Computed values

harmonic transition-state theory on rev-vdW-DF2 predicts that the reaction Pt(MeCp)* + O* → Pt(cyclo[C(CH2)CHCHCHCH])* + OH* on Pt(111) (remark: this method missed its lab check on barriers; the barrier may be too low, as DFT didn't follow the whole path) has a log10 of the forward rate constant in site⁻¹ s⁻¹ at 200 °C and unit coverages of 2.9, a log10 of the forward rate constant in site⁻¹ s⁻¹ at 300 °C and unit coverages of 4.6 and a log10 of the forward rate constant in site⁻¹ s⁻¹ at 400 °C and unit coverages of 5.7.

harmonic transition-state theory on RPBE//rev-vdW-DF2 predicts that the reaction AlH(Cp)* → AlH* + (Cp)* on Al/Cu-terminated θ-CuAl2(101) (remark: DFT didn't follow the whole path) has a log10 k_fwd (s⁻¹) at 200 °C of 1.8, a log10 k_fwd (s⁻¹) at 300 °C of 3.6, a log10 k_fwd (s⁻¹) at 400 °C of 4.8 and a log10(k_rev/s⁻¹) at 300 °C, per site at unit coverages of 7.6.